Be3 Mg1 O4 in No. 6 / MACE-MPA-0 (machine-learned potential) / shear modulus (Hill average): 89.92 GPa / Young's modulus (Hill average): 229.9 GPa / Poisson's ratio (Hill average): 0.279 / longitudinal speed of sound in a polycrystal: 10.07 km/s / transverse speed of sound in a polycrystal: 5.580 km/s / elastic Debye temperature: 914.4 K